Al$_{2}$SrTe$_{4}$ (#97)
functional: DD-r²SCANH with spin-orbit coupling
E$_{g}$^dir − E$_{g}$ (DD-r2SCANH): 0.35 eV

KSbSe$_{2}$ (#15)
functional: DD-r²SCANH with spin-orbit coupling
E$_{g}$^dir − E$_{g}$ (DD-r2SCANH): 0.06 eV

Be$_{4}$NaP$_{3}$ (#166)
functional: DD-r²SCANH
E$_{g}$^dir − E$_{g}$ (DD-r2SCANH): 1.37 eV

CuAg$_{3}$I$_{3}$Br (#160)
functional: DD-r²SCANH with spin-orbit coupling
E$_{g}$^dir − E$_{g}$ (DD-r2SCANH): 0.00 eV

beta-PbO (Pbcm)
functional: DD-r²SCANH with spin-orbit coupling
E$_{g}$^dir − E$_{g}$ (DD-r2SCANH): 0.32 eV

TaTl$_{3}$O$_{4}$ (#176)
functional: DD-r²SCANH with spin-orbit coupling
E$_{g}$^dir − E$_{g}$ (DD-r2SCANH): 0.03 eV

Mg3(BO3)2 (R-3c)
functional: DD-r²SCANH
E$_{g}$^dir − E$_{g}$ (DD-r2SCANH): 0.00 eV

ordered Ba0.5Ca0.5ZrO3 (Imm2, #44)
functional: DD-r²SCANH with spin-orbit coupling
E$_{g}$^dir − E$_{g}$ (DD-r2SCANH): 0.05 eV

Tl4SeCl2 (I-42d)
functional: DD-r²SCANH with spin-orbit coupling
E$_{g}$^dir − E$_{g}$ (DD-r2SCANH): 0.18 eV

Sr2BiSbO6 (P21/c)
functional: DD-r²SCANH with spin-orbit coupling
E$_{g}$^dir − E$_{g}$ (DD-r2SCANH): 0.61 eV

barium calcium carbonate (#148)
functional: DD-r²SCANH with spin-orbit coupling
E$_{g}$^dir − E$_{g}$ (DD-r2SCANH): 0.00 eV

Cs$_{2}$GeSbAs (#12)
functional: DD-r²SCANH with spin-orbit coupling
E$_{g}$^dir − E$_{g}$ (DD-r2SCANH): 0.24 eV

SrSiO$_{4}$H$_{2}$ (#43)
functional: DD-r²SCANH with spin-orbit coupling
E$_{g}$^dir − E$_{g}$ (DD-r2SCANH): 0.00 eV

BiCl$_{2}$F (#11)
functional: DD-r²SCANH with spin-orbit coupling
E$_{g}$^dir − E$_{g}$ (DD-r2SCANH): 0.17 eV

KLiZnO2 (P3m1)
functional: DD-r²SCANH with spin-orbit coupling
E$_{g}$^dir − E$_{g}$ (DD-r2SCANH): 0.00 eV

BiCaO$_{2}$I (#107)
functional: DD-r²SCANH with spin-orbit coupling
E$_{g}$^dir − E$_{g}$ (DD-r2SCANH): 0.18 eV